{"formula": "monoclinic HfO2 (-111) surface after fluorination (18.3 × 10¹⁴ F atoms/cm²)", "case": "C atom (in CH3Al; bonded to 3 H and Al) of reacted AlMe3 (split into CH3Al (on F) and C2H6 (with no bond to the surface)), at a coverage of 0.76/nm²", "xc": "r2SCAN ΔSCF on r2SCAN+rVV10 geometries", "remark": "its lab check passed, but had no case like this; the surface is metastable, as it has a lower form; other products may be lower", "C 1s XPS binding energy referred to the vacuum level of the surface before adsorption and calibrated to a single measured peak [eV]": 290.85}
{"formula": "Ru(0001), with a quarter layer of O in hcp hollows (2×2)", "case": "C atom (bonded to H, O and C) of intact adsorbed MeCHO, coverage 0.99 per nm²", "xc": "RPBE ΔSCF on r2SCAN+rVV10 geometries", "binding energy Eb of the carbon 1s level with respect to the Fermi energy after calibration to one experimental line [eV]": 285.40}
{"formula": "(2×2)-O_fcc/Ir(111) at θ_O = 0.25", "case": "C atom (bonded to 3 H and In; one of 3 alike) of intact adsorbed InMe3, at a coverage of 0.98/nm²", "xc": "PBEsol ΔSCF on r2SCAN+rVV10 geometries", "remark": "its lab check passed, but had no case like this; at best metastable, as a reacted form is lower", "binding energy Eb of the carbon 1s level with respect to the Fermi energy after calibration to one experimental line [eV]": 282.05}
{"formula": "amorphous SiO2 surface at a coverage of 4.1 OH per nm²", "case": "C atom (in C8H11O2Si; bonded to H and 2 C; one of 5 alike) of the adsorbed product of the step O-H* + SiPh(OMe)3 → O-SiPh(OMe)2* + MeOH, at a coverage of 0.69/nm²", "xc": "PBEsol ΔSCF on r2SCAN+rVV10 geometries", "remark": "its lab check passed, but had no case like this; one small patch, and a learned potential made the glass; the surface is metastable, as it has a lower form; the product may have lower forms", "C 1s XPS binding energy referred to the vacuum level of the surface before adsorption and calibrated to a single measured peak [eV]": 289.81}
{"formula": "Si(100)-p(2×2) (clean, buckled dimers)", "case": "C atom (bonded to 3 C) of intact adsorbed Pt(MeCp)Me3, at a coverage of 0.85/nm²", "xc": "PBEsol ΔSCF on r2SCAN+rVV10 geometries", "remark": "its lab check passed, but had no case like this; partly dissociated, with a bond stretched by over 18%; at best metastable, as a reacted form is lower; less sure, as electrons probably drifted into a level that the hole pulls down", "C 1s XPS binding energy referred to the vacuum level of the surface before adsorption and calibrated to a single measured peak [eV]": 289.55}
{"formula": "bare NiAl(110)", "case": "C atom (bonded to 3 H and N; C-N 1.44 Å) of intact adsorbed Al(NMe2)3, coverage 1.08 per nm²", "xc": "PBEsol ΔSCF on r2SCAN+rVV10 geometries", "remark": "its lab check passed, but had no case like this; the hole is probably overscreened in this small cell", "binding energy Eb of the carbon 1s level with respect to the Fermi energy after calibration to one experimental line [eV]": 285.01}
{"formula": "half-monolayer (2×1) phase of O in triply coordinated sites on Mo(110)", "case": "C atom (bonded to 3 H and In; C-In 2.18 Å; one of 2 alike) of intact adsorbed InMe3, at a coverage of 0.89/nm²", "xc": "RPBE ΔSCF on r2SCAN+rVV10 geometries", "remark": "its lab check passed, but had no case like this; at best metastable, as a reacted form is lower", "binding energy Eb of the carbon 1s level with respect to the Fermi energy after calibration to one experimental line [eV]": 282.84}
{"formula": "amorphous Al2O3 surface at a coverage of 7.2 OH per nm²", "case": "C atom (in C10H31N5Ta; bonded to 3 H and N; one of 10 alike) of reacted Ta(NMe2)5 (turned into C10H31N5Ta (with H from the slab, on O)), at a coverage of 0.45/nm²", "xc": "HSE06 ΔSCF on r2SCAN+rVV10 geometries", "remark": "its lab check passed, but had no case like this; one small patch, and a learned potential made the glass; the surface is metastable, as it has a lower form; other products may be lower", "C 1s XPS binding energy referred to the vacuum level of the surface before adsorption and calibrated to a single measured peak [eV]": 290.67}
{"formula": "bare (110) face of RuAl", "case": "C atom (bonded to H, N and 2 C; one of 2 alike) of intact adsorbed SiH3(NiPr2), at a coverage of 1.00/nm²", "xc": "RPBE ΔSCF on r2SCAN+rVV10 geometries", "remark": "its lab check passed, but had no case like this; at best metastable, as a reacted form is lower", "binding energy Eb of the carbon 1s level with respect to the Fermi energy after calibration to one experimental line [eV]": 285.87}
{"formula": "O/TiN(111) (1 ML in bulk-continuation N sites, 1/3 of the O present as OH)", "case": "C atom (in C6H20N3Sn, which has no bond to the surface; bonded to 3 H and N; one of 6 alike) of reacted Sn(NMe2)4 (split into C6H20N3Sn (with H2 from the slab, with no bond to the surface) and C2H7N (with H from the slab, with no bond to the surface)), at a coverage of 1.08/nm²", "xc": "r2SCAN ΔSCF on r2SCAN+rVV10 geometries", "remark": "its lab check passed, but had no case like this; an idealized termination; other products may be lower; the hole is probably overscreened in this small cell", "binding energy Eb of the carbon 1s level with respect to the Fermi energy after calibration to one experimental line [eV]": 286.56}
{"formula": "pristine surface of amorphous InGaZnO4", "case": "C atom (bonded to 2 H, C and S) of intact adsorbed EtSH, at a coverage of 0.86/nm²", "xc": "r2SCAN ΔSCF on r2SCAN+rVV10 geometries", "remark": "its lab check passed, but had no case like this; one small patch, and a learned potential made the glass; at best metastable, as a reacted form is lower", "C 1s XPS binding energy referred to the vacuum level of the surface before adsorption and calibrated to a single measured peak [eV]": 291.33}
{"formula": "clean β-Si3N4(0001) surface", "case": "C atom (in C2H5Zn; bonded to 3 H and C) of reacted ZnEt2 (split into C2H5Zn (on N and Si) and C2H5 (on Si)), at a coverage of 0.67/nm²", "xc": "HSE06 ΔSCF on r2SCAN+rVV10 geometries", "remark": "its lab check passed, but had no case like this; the surface is metastable, as it has a lower form; other products may be lower", "C 1s XPS binding energy referred to the vacuum level of the surface before adsorption and calibrated to a single measured peak [eV]": 290.30}